Calculated properties

| Crystal | Space group | Method | Result |
|---|---|---|---|
| MgZrP2 | R-3m | PET-OMAD-S (machine-learned potential) | elastic constant C44 47.22 GPa; Poisson's ratio (Hill average) 0.284; longitudinal speed of sound in a polycrystal 6.019 km/s; transverse speed of sound in a polycrystal 3.308 km/s; elastic Debye temperature 414.6 K |
| Hf2WAu | P4/mmm | PET-OMat-S (machine-learned potential) | elastic constant C44 63.59 GPa; Poisson's ratio (Hill average) 0.348; longitudinal speed of sound in a polycrystal 3.704 km/s; transverse speed of sound in a polycrystal 1.790 km/s; elastic Debye temperature 224.2 K |
| Sr2TiGeO6 | Fm-3m | LDA | elastic constant C44 132.1 GPa; Poisson's ratio (Hill average) 0.242; longitudinal speed of sound in a polycrystal 8.052 km/s; transverse speed of sound in a polycrystal 4.699 km/s; elastic Debye temperature 693.6 K |
| NbCuAl | P4/nmm | MACE-MPA-0 (machine-learned potential) | elastic constant C44 45.75 GPa; Poisson's ratio (Hill average) 0.376; longitudinal speed of sound in a polycrystal 4.956 km/s; transverse speed of sound in a polycrystal 2.207 km/s; elastic Debye temperature 297.2 K |
| Y2CuPd | Fm-3m | PBEsol | elastic constant C44 35.82 GPa; Drude plasma energy (mean over directions) 5.418 eV; resistivity times mean free path, ρλ (mean over directions) 9.357 10⁻¹⁶ Ω m²; Poisson's ratio (Hill average) 0.330; longitudinal speed of sound in a polycrystal 4.373 km/s; transverse speed of sound in a polycrystal 2.204 km/s |
| Hg2ZnSe2Te | I-4m2 | LDA | elastic constant C44 22.81 GPa; Poisson's ratio (Hill average) 0.363; longitudinal speed of sound in a polycrystal 3.244 km/s; transverse speed of sound in a polycrystal 1.503 km/s; elastic Debye temperature 167.4 K |
| Ba3MgO4 | R-3c | PBEsol | elastic constant C44 34.51 GPa; highest zone-centre vibration of the computed cell 629.6 cm⁻¹; Poisson's ratio (Hill average) 0.315; longitudinal speed of sound in a polycrystal 4.595 km/s; transverse speed of sound in a polycrystal 2.388 km/s; elastic Debye temperature 301.8 K |
| HfPdGe | P63mc | PET-MAD-S 1.6 (machine-learned potential) | elastic constant C44 71.02 GPa; Poisson's ratio (Hill average) 0.325; longitudinal speed of sound in a polycrystal 4.444 km/s; transverse speed of sound in a polycrystal 2.265 km/s; elastic Debye temperature 291.9 K |
| Ag2CuAsS4 | I-4 | PBEsol | elastic constant C44 21.82 GPa; Poisson's ratio (Hill average) 0.384; longitudinal speed of sound in a polycrystal 4.416 km/s; transverse speed of sound in a polycrystal 1.919 km/s; elastic Debye temperature 236.5 K |
| Cd3Hg3S4Te2 | P3m1 | Stillinger-Weber (force field) | elastic constant C44 22.87 GPa; Poisson's ratio (Hill average) 0.307; longitudinal speed of sound in a polycrystal 3.587 km/s; transverse speed of sound in a polycrystal 1.891 km/s; elastic Debye temperature 208.5 K |
| SrAl2Y | Fm-3m | PBEsol | elastic constant C44 54.15 GPa; Drude plasma energy (mean over directions) 4.262 eV; resistivity times mean free path, ρλ (mean over directions) 14.93 10⁻¹⁶ Ω m²; Poisson's ratio (Hill average) 0.240; longitudinal speed of sound in a polycrystal 4.872 km/s; transverse speed of sound in a polycrystal 2.849 km/s |
| Nb5Cu | P4/mmm | PET-OMat-S (machine-learned potential) | elastic constant C44 18.57 GPa; Poisson's ratio (Hill average) 0.415; longitudinal speed of sound in a polycrystal 4.984 km/s; transverse speed of sound in a polycrystal 1.901 km/s; elastic Debye temperature 248.0 K |
| LaPt2Al | R-3m | PET-OMAD-S (machine-learned potential) | elastic constant C44 11.96 GPa; Poisson's ratio (Hill average) 0.407; longitudinal speed of sound in a polycrystal 3.318 km/s; transverse speed of sound in a polycrystal 1.312 km/s; elastic Debye temperature 161.7 K |
| Mn2P (dimanganese phosphide) | I4/mcm | PET-OMat-S (machine-learned potential) | elastic constant C44 66.54 GPa; Poisson's ratio (Hill average) 0.255; longitudinal speed of sound in a polycrystal 5.585 km/s; transverse speed of sound in a polycrystal 3.204 km/s; elastic Debye temperature 476.1 K |
| Pt2Cu3Al3 | P-62m | SevenNet-l3i5 (machine-learned potential) | elastic constant C44 35.02 GPa; Poisson's ratio (Hill average) 0.373; longitudinal speed of sound in a polycrystal 4.010 km/s; transverse speed of sound in a polycrystal 1.803 km/s; elastic Debye temperature 248.9 K |
| Sr2Rh3Sn | R-3m | PET-OMat-S (machine-learned potential) | elastic constant C44 27.52 GPa; Poisson's ratio (Hill average) 0.327; longitudinal speed of sound in a polycrystal 4.117 km/s; transverse speed of sound in a polycrystal 2.087 km/s; elastic Debye temperature 252.2 K |